Simulation summary

When Ba3LaY3O9 [R3] is calculated with r2SCAN meta-GGA (remark: doubtful: the cell and its end members may not have kept one structure), the energy of mixing from Ba3Y4O9 and Ba3La4O9 in the R3 structure is 3.798 meV/atom.